Calculated properties

CaTe2O5 in P21/c by r2SCAN -> rms displacement of Ca along the a axis at 298 K 0.120 Å, Ca rms displacement from equilibrium along b, ⟨u_b²⟩^(1/2), at 298 K 0.105 Å, root mean square atomic displacement (Ca, ∥ c, 298 K) 0.095 Å, rms displacement of Te along the a axis at 298 K 0.101 Å, Te rms displacement from equilibrium along b, ⟨u_b²⟩^(1/2), at 298 K 0.106 Å, root mean square atomic displacement (Te, ∥ c, 298 K) 0.101 Å
silver chromium thiophosphate (AgCrP$_{2}$S$_{6}$) in P2/c by r²SCAN+rVV10 -> rms displacement of P along the a axis at 298 K 0.111 Å, P rms displacement from equilibrium along b, ⟨u_b²⟩^(1/2), at 298 K 0.089 Å, root mean square atomic displacement (P, ∥ c, 298 K) 0.089 Å, rms displacement of S along the a axis at 298 K 0.126 Å, S rms displacement from equilibrium along b, ⟨u_b²⟩^(1/2), at 298 K 0.105 Å, root mean square atomic displacement (S, ∥ c, 298 K) 0.105 Å
Ca$_{3}$Mg$_{2}$Cu$_{2}$P$_{4}$ in P$\bar{3}$m1 by r2SCAN -> root mean square atomic displacement (Ca, ∥ c, 298 K) 0.087 Å, rms thermal displacement of Ca atoms normal to the c axis at 298 K 0.091 Å, root mean square atomic displacement (Mg, ∥ c, 298 K) 0.091 Å, rms thermal displacement of Mg atoms normal to the c axis at 298 K 0.088 Å, root mean square atomic displacement (Cu, ∥ c, 298 K) 0.100 Å, rms thermal displacement of Cu atoms normal to the c axis at 298 K 0.089 Å
Mg$_{5}$CdO$_{6}$ in C2/m by r2SCAN -> rms displacement of O along the a axis at 298 K 0.068 Å, O rms displacement from equilibrium along b, ⟨u_b²⟩^(1/2), at 298 K 0.068 Å, root mean square atomic displacement (O, ∥ c, 298 K) 0.068 Å